GaN, P_{N}-F_{i} pair, charge +3
functional: r²SCAN
remark: such values missed their lab check
initial-state N 1s binding-energy shift from the perfect crystal (one atom 3.8 Å from the defect's centre): 0.86 eV

wurtzite AlN (P63mc), Ga on Al's site next to O on N's site, charge -1
functional: r²SCAN
remark: such values missed their lab check
initial-state N 1s binding-energy shift from the perfect crystal (mean over 2 atoms 2.8 Å from the defect's centre): -0.61 eV
initial-state N 1s binding-energy shift from the perfect crystal (one atom 3.0 Å from the defect's centre): -0.94 eV
initial-state N 1s binding-energy shift from the perfect crystal (mean over 2 atoms 3.4 Å from the defect's centre): -0.56 eV
initial-state N 1s binding-energy shift from the perfect crystal (one atom 3.5 Å from the defect's centre): -0.70 eV
initial-state N 1s binding-energy shift from the perfect crystal (one atom 3.6 Å from the defect's centre): -0.68 eV

β-Si3N4, C_{N}-Ge_{Si} pair, charge +1, on the N site with 3 Si at 1.73 Å
functional: r²SCAN
remark: such values missed their lab check
initial-state N 1s binding-energy shift from the perfect crystal (one atom 2.2 Å from the defect's centre, the lower in value of 2 sorts there): 0.44 eV
initial-state N 1s binding-energy shift from the perfect crystal (one atom 2.2 Å from the defect's centre, the higher in value of 2 sorts there): 3.34 eV
initial-state N 1s binding-energy shift from the perfect crystal (one atom 2.3 Å from the defect's centre): 0.39 eV
initial-state Si 2p binding-energy shift from the perfect crystal (mean over 2 atoms 2.4 Å from the defect's centre): 0.40 eV
initial-state N 1s binding-energy shift from the perfect crystal (one atom 2.5 Å from the defect's centre): 0.69 eV
initial-state Si 2p binding-energy shift from the perfect crystal (one atom 2.7 Å from the defect's centre): 0.90 eV

sinoite (Si2N2O), O_{N}-V_{Si} pair, charge +1
functional: r²SCAN
remark: such values missed their lab check
initial-state N 1s binding-energy shift from the perfect crystal (one atom 1.2 Å from the defect's centre): 6.48 eV
initial-state O 1s binding-energy shift from the perfect crystal (one atom 1.8 Å from the defect's centre, the lower in value of 2 sorts there): 0.74 eV
initial-state O 1s binding-energy shift from the perfect crystal (one atom 1.8 Å from the defect's centre, the higher in value of 2 sorts there): 3.30 eV
initial-state N 1s binding-energy shift from the perfect crystal (one atom 1.9 Å from the defect's centre): 4.19 eV
initial-state N 1s binding-energy shift from the perfect crystal (one atom 2.8 Å from the defect's centre): 0.70 eV
initial-state O 1s binding-energy shift from the perfect crystal (one atom 3.2 Å from the defect's centre): 0.45 eV